Simulation summary

compound & space group & case & functional & remark & result \\
\hline
MoO₂I₂* → MoO₂I* + I* on Mo(110) precovered with 14.3 Al/nm² & - & 1.12 nm² cell & harmonic transition-state theory on optB88-vdW//rev-vdW-DF2 & the same calculation in rev-vdW-DF2 missed its lab check on clean surfaces' barriers; it may split as it lands; may be too fast, as any rise to the separated fragments isn't counted & lg(k_fwd/s⁻¹) at 200 °C 7.9; lg(k_fwd/s⁻¹) at 300 °C 8.6; lg(k_fwd/s⁻¹) at 400 °C 9.1 \\
wurtzite gallium nitride & - & substitutional scandium impurity at the gallium site next to the nitrogen vacancy, in its lowest form at each charge & DD-r2SCAN & not checked against measurements & P_min (q = 0), lowest principal value of the elastic dipole tensor P_ij (P > 0 for expansion) -1.7 eV; median of the three elastic dipole tensor eigenvalues for the defect with charge 0 (positive when the crystal tends to expand) 2.6 eV; elastic dipole tensor, max. principal value (q = 0, > 0 for expansion) 8.4 eV \\
TaB₂ (tantalum diboride) & P6/mmm & Geᵢ migration & r2SCAN & - & μ(Ge) in the lowest-energy state 0 μB; defect relaxation volume in the ground state 23.5 Å^3; d_min(Ge-B) in the lowest-energy configuration 1.97 Å \\
amorphous Ga-Zn oxide (Ga:Zn = 1:2) & - & O atom (neighbours Ga at 1.91 Å (which has 4 O), Zn at 1.97 Å (4 O), Zn at 2.09 Å (4 O), Zn at 2.21 Å (4 O)), defect-free, quenched sample 5, 1 eV broadening, energy scale calibrated to ZnO's measured peak & r2SCAN with a full core hole & not checked against measurements; a learned potential made the glass & O K-edge absorption cross section at the 1st of 3 peaks 1.44 Mb; σ_abs at O K-edge peak 2 of 3 0.97 Mb; O K-edge absorption cross section at the 3rd of 3 peaks 0.40 Mb \\
indium zinc oxide (amorphous, 5 In per 1 Zn) & - & O atom (bonded to 3 In at 2.09 to 2.25 Å), defect-free, quenched sample 5 & LAK on r2SCAN geometries & such values missed their lab check; a learned potential made the glass & ¹⁷O NMR quadrupolar coupling parameter C_Q 3.43 MHz \\
Si–Ge oxidation by Br₂(aq) in SiGe modeled as the SiH₂(GeH₃)-GeH₃ cluster & - & 3 further explicit waters, etchant at 1 mol/L, one-step oxidation & r2SCAN-D4/SMD//B3LYP-D4 & this method missed its lab check; the change with temperature is unreliable; ωB97M-V's barriers for Ge and SiGe are far above those from measured etch rates & log₁₀(k_TST/s⁻¹) per bond (80 °C, [etchant] = 1 M) 1.8 \\
pre-reaction complex for the gas-phase abstraction reaction TiF₄ + GeH₃ → TiF₃ + GeH₃F & - & doublet & PBE0-D3(BJ)//ωB97X-D3(BJ) & not checked against measurements & H(298 K) − ΣH(free reactants, 298 K) -7.0 kJ/mol \\
dissociation of adsorbed N₂H₄ into 2 adsorbed NH₂ on Ir(111) at a Cp precoverage of 1.9 nm⁻² & - & 1.61 nm² cell & rev-vdW-DF2 & the layer has a lower arrangement that the search missed & d(N–N) at the saddle point for the bond being cleaved 1.81 Å; transition-state imaginary-mode wavenumber with immobile slab atoms, sign dropped 382 cm-1; net adsorbate charge at the transition state from Bader analysis 0.02 e; ZPE correction to the forward barrier -0.08 eV \\
diamond-cubic germanium & - & iridium substitutional, charge -1 & PBEsol & rough, as its electronic state depends on the k-points; the host's gap nearly or wholly closes in this functional; the force constants are rough; sensitive to a small gap between the defect's levels & minimum principal value of the onsite force-constant tensor Φ_ii of the iridium atom 16.3 eV/Å²; Ir self-force constant in the principal direction of intermediate stiffness 16.3 eV/Å²; on-site force constant of Ir along the stiffest direction 21.1 eV/Å² \\
indium zinc oxide (amorphous, 1 In per 1 Zn) & - & O atom (neighbours Zn at 1.96 Å (which has 4 O), In at 2.11 Å (5 O), In at 2.17 Å (4 O), In at 2.37 Å (6 O); 2.52 Å from the defect) at an O vacancy (charge +2; the missing O was bonded to 4 In; nearest metals In at 2.2 Å, In at 2.3 Å, In at 2.4 Å, In at 2.8 Å and Zn at 3.2 Å) & LAK with a full core hole on r2SCAN geometries & such values missed their lab check; a learned potential made the glass & oxygen K-edge absorption threshold shift ΔE relative to the same atom in the absence of the defect 0.70 eV; shift of the intensity-weighted mean energy of the O K-edge absorption vs. the same atom with the defect absent -0.41 eV \\
Mo(CH₂CHCHCH₂)₂ + H₂O → MoH(CH₂CHCHCH₂)₂(OH) (gas phase, oxidative addition) & - & - & transition-state theory with Eckart tunneling on PW6B95-D3(BJ)//ωB97X-D3(BJ) & the same calculation in ωB97M-V missed its lab check on rates; needs a change of spin, so may be far slower; another path, which needs no crossing of spins, may set the rate; may be far slower at low pressure & log10 of the high-pressure-limit rate constant (cm³ molecule⁻¹ s⁻¹) for the singlet pathway at 100 °C -22.5; log10 of the high-pressure-limit rate constant (cm³ molecule⁻¹ s⁻¹) for the singlet pathway at 200 °C -20.9; log10 of the high-pressure-limit rate constant (cm³ molecule⁻¹ s⁻¹) for the singlet pathway at 300 °C -19.8; log10 of the high-pressure-limit rate constant (cm³ molecule⁻¹ s⁻¹) for the singlet pathway at 400 °C -18.9 \\
process Mo(NH₃)Br(a) → Mo(HBr)(NH₂)(a) on a β-Mo₂N(001) slab terminated by Mo/N & - & - & optB88-vdW//rev-vdW-DF2 & this method puts whole depositions too far uphill & reaction energy relative to isolated adsorbed species, without coadsorbate interactions 1.49 eV \\
hydroxylated hexagonal La₂O₃(0001) with a surface OH concentration of 10.0 × 10¹⁴ cm⁻² & - & N atom (in C6H18N3Ta; bonded to 2 C and Ta; N-C 1.44 to 1.45 Å, N-Ta 2.04 Å) of the adsorbed product of the step O-H* + O-Ta(NMe2)4* → (O)2Ta(NMe2)3* + HNMe2 (earlier: Ta(NMe2)5 binds at O-H and loses NMe2 as HNMe2), coverage 0.83 per nm² & HSE06 ΔSCF on r2SCAN+rVV10 geometries & its lab check passed, but had no case like this; one of several forms of this termination; the surface is metastable, as it has a lower form; the product may have lower forms; a little less sure, as it converged slowly & N 1s BE (vs. E_vac of the adsorbate-free surface, one-point calibration to experiment) 401.25 eV \\
reaction Rh(CH2CHCH2)* → Rh* + CH2CHCH2* on Al/Rh-terminated RhAl(110) precovered with 3.0 Cl per nm² & - & 1.01 nm² cell & harmonic transition-state theory on optB88-vdW//rev-vdW-DF2 & the same calculation in rev-vdW-DF2 missed its lab check on clean surfaces' barriers; the layer rearranges into a higher form than its reference, and a lower one may exist; DFT didn't follow the whole path & lg(k_fwd/s⁻¹) at 200 °C 3.1; lg(k_fwd/s⁻¹) at 300 °C 4.8; lg(k_fwd/s⁻¹) at 400 °C 6.0 \\
clean Ta(110) & - & ordered monolayer of the phosphonic acid C2H7O3P (R-PO(OH)2 → RPO3H* + ½ H2, R = ethyl), 3.72 molecules per nm², 2 per cell & BEEF-vdW on rev-vdW-DF2 geometries & this kind of calculation missed its lab check; such changes were mostly too negative & work function change upon coating -2.77 eV \\
a-InGaZnO (In:Ga:Zn = 3:1:2) & - & In atom (with a share of the trapped electrons; neighbours O at 2.15, 2.17, 2.23 and 2.23 Å; nearest metal In at 2.78 Å; 4.21 Å from the defect) at interstitial H (charge -1; as a hydroxyl; nearest metals Ga at 2.3 Å, Zn at 2.5 Å, In at 2.6 Å, In at 2.8 Å and Zn at 2.8 Å) & HSE06 on r2SCAN geometries & such values missed their lab check, which had only other elements; a learned potential made the glass; it may ionize in a larger cell; metals trap two of the electrons, and in HSE06 such forms are almost never as stable as charge +1 & nuclear quadrupole interaction constant C_Q(¹¹⁵In) -249 MHz; asymmetry parameter η of the electric field gradient tensor 0.58 \\
α-cristobalite SiO₂ (101) with silanol number α_OH = 4.9 nm⁻² (single silanols) & - & Al atom (bonded to 3 O, and to O of the surface) of intact adsorbed Al(OEt)3, coverage 0.61 per nm² & PBEsol ΔSCF on r2SCAN+rVV10 geometries & not checked against measurements & core-level Al 2p3/2 binding-energy shift (relative to Al bonded to 3 O in gaseous Al(OEt)3) -0.43 eV \\
monoclinic hafnium oxide & P2₁/c & substitutional indium impurity at the hafnium site next to the lithium interstitial, charge 0, atom: Li with 5 O at 1.86 to 2.11 Å, 1 In at 2.36 Å and 1 Hf at 2.62 Å, part of the defect & r2SCAN & - & ground-state q_Bader(Li) 0.83 e \\
SiH3CH3 adsorbed on Si-terminated C54-TiSi2(111) precovered with 10.3 CH3 per nm² & - & 1.36 nm² cell & RPBE//rev-vdW-DF2 & the same calculation in rev-vdW-DF2 missed its lab check on clean surfaces; the surface itself rearranges; the layer rearranges into a lower form than its reference; the layer has a lower arrangement that the search missed; may include a further rebuilding of the surface; it binds differently on the clean surface & adsorption energy relative to that on the clean surface (positive = destabilized) -0.05 eV \\
reaction Ni(cyclo[C(CHCH3)CHCHCHCH])* → Ni* + cyclo[C(CHCH3)CHCHCHCH]* on Ni-terminated δ-Ni2Si(100) (axes b < a < c) precovered with 15.3 Si per nm² & - & 1.05 nm² cell & r2SCAN+rVV10//rev-vdW-DF2 & this method puts whole depositions too far uphill & reaction energy relative to isolated adsorbed species, without coadsorbate interactions 0.10 eV \\
4H-silicon carbide & P6₃mc & substitutional beryllium impurity at the silicon site next to a substitutional titanium impurity at the silicon site, 4H polytype, charge -2, on the Si site with 4 C at 1.89 to 1.90 Å and the Si site with 4 C at 1.88 to 1.89 Å, atom: Be with 4 C at 1.88 to 1.92 Å, part of the defect & r2SCAN & - & ground-state q_Bader(Be) 1.64 e \\
cyclic CCCH₂CHCCHCH₂CH adsorbed on the Pt(111) surface & - & - & rev-vdW-DF2 & - & Bader charge on the adsorbate (net) -0.11 e; work function change upon adsorption at one adsorbate per 1.29 nm² -1.17 eV; largest harmonic frequency of the adsorbed species 3003 cm-1 \\
Ag solute atom in the Σ7 (321)/[1̄11] symmetric tilt GB in face-centred cubic Rh & - & most stable site, one solute atom per 0.81 nm² & r2SCAN & - & distance between the silver solute and its closest rhodium neighbor 2.61 Å; Bader charge on the Ag solute atom 0.06 e; Voronoi volume of the Ag solute 15.6 Å^3 \\
ScAl & Pm3̄m & substitutional iridium impurity at the scandium site & PBEsol on r2SCAN geometries & not checked against measurements; may not be converged with the cell's size & solution energy of Ir relative to bulk Ir and bulk Sc -0.04 eV \\
hydroxylated (010) face of beta-Ga₂O₃ bearing 5.8 terminal and 5.8 bridging OH groups per square nanometer & - & surface Ga atom (bonded to 4 O, and to O of the adsorbate; 1.9 Å below the adsorbate-free surface's top heavy atom) beside the adsorbed product of the step OH* + EtOH → OEt* + H2O, coverage 0.73 per nm² & r2SCAN ΔSCF on r2SCAN+rVV10 geometries & its lab check passed, but had no case like this; the product may have lower forms & Ga 2p3/2 binding energy shift relative to the substrate peak 0.08 eV; initial-state contribution to the Ga 2p3/2 core-level shift relative to the substrate peak -0.03 eV; final-state (screening) contribution to the Ga 2p3/2 binding energy shift from the substrate line 0.11 eV \\
NiAl (nickel monoaluminide) & Pm3̄m & osmium diffusion by exchange with a vacancy, starting from Os on Al's site and a vacancy of Al, whose lowest pair has Os moved to Ni's site & optB86b-vdW on r2SCAN geometries & the same calculation in r2SCAN missed its lab check; a lower, disordered structure isn't counted; an upper bound & extrinsic diffusion activation energy (fixed vacancy concentration) 1.63 eV \\
glassy AlOF & - & ligand transfer F* + HCOOH → HCOO* + HF, which hands HCOO to a top Al atom (originally bonded to 4 F and 2 O), 1.39 nm² cell & r2SCAN+rVV10 & this method missed its lab check on barriers; a higher saddle may lie on the way; one site of one small amorphous model; other bonds change too; the barrier may be largely the molecule's release from another site; the product has a lower form; the starting site has a lower form & overall activation barrier including product desorption (maximum energy increase from any state to a subsequent one) 3.40 eV \\
the reaction Hf(cyclo[CCHCHCHCH])Cp(NH)Cl* → Hf(cyclo[CCHCHCHCH])Cp(NH)* + Cl* on Hf/N-terminated HfN(100) & - & - & rev-vdW-DF2 & this method puts whole depositions too far uphill & reaction energy relative to isolated adsorbed species, without coadsorbate interactions -0.43 eV \\
amorphous In-Ga oxide (In:Ga = 2:1) & - & In atom (bonded to 5 O and 1 H; to 6 O without the defect; 2.07 Å from the defect) at interstitial H (charge -1; as H on metal; nearest metals Ga at 1.6 Å, In at 2.1 Å, In at 2.6 Å, In at 3.2 Å and In at 3.5 Å) & r2SCAN & not checked against measurements; a learned potential made the glass; usually not the lowest form at this charge; without the cell's charged background, about 0.2 eV higher per unit of positive charge; with the core hole its sign may differ & In 1s XPS binding energy shift (initial-state approximation) referenced to the mean of all In sites in the defect-free film 0.24 eV; change in the atom's initial-state In 1s binding energy on introducing the defect -0.26 eV \\
interstitial H near the interface of SiO2 on relaxed Si0.5Ge0.5(001) & - & 1.0 Å into the amorphous SiO2 from interface 2, bonded to 1 Ge + 1 Si at charge +1, bonded to 1 Si at charge -1, Fermi level at the VBM of Si0.5Ge0.5, against H2 molecules & r2SCAN & one site in one model; not checked against measurements & formation energy of the defect with charge q = +1 1.04 eV; formation energy of the defect with charge q = 0 1.38 eV; formation energy of the defect with charge q = -1 1.70 eV \\
(CH₃)₃CNH₂(ads) → CH₃C(CH₂)(CH₃)NH₂(ads) + H(ads) on chd-precovered (1.9 nm⁻²) Ru(0001) & - & 1.59 nm² cell, chd: 1,3-cyclohexadiene & harmonic transition-state theory on RPBE//rev-vdW-DF2 & may be too fast, as any rise to the separated fragments isn't counted; the reactant is unbound in this method, so this means little & lg(k_fwd/s⁻¹) at 200 °C 2.6; lg(k_fwd/s⁻¹) at 300 °C 4.2; lg(k_fwd/s⁻¹) at 400 °C 5.4 \\
intermediate in the aqueous cleavage of the Si-B bond of SiH2(OH)-BH3⁻ (a cluster model of boron-doped silicon) by water (helped by H3PO4) & - & 3 further explicit waters, etchant at 1 mol/L, direct path with no adduct; at this point: with the bond whole & ωB97M-V/SMD//B3LYP-D4 & - & Si-B Wiberg bond order (bond to the leaving group) 0.37; charge of the central Si in Knizia's intrinsic atomic orbital scheme 1.25 e; leaving-boron IAO charge -0.34 e \\